Simulation summary

compound  case  theory  remark  result
α-cristobalite SiO₂(101) with 4.9 single Si-OH groups per nm²  reaction O-H* + Si2H6 → O-SiH3* + SiH4 (first ligand exchange), 1.63 nm² supercell  r²SCAN+rVV10  -  length of the newly formed Si-O bond in the product 1.63 Å
bulk non-polar orthorhombic (Pbcn) HfO2  -  LDA on r²SCAN+rVV10 geometries  not checked against measurements  energy with respect to the bulk monoclinic (P21/c) phase 184.9 meV per cation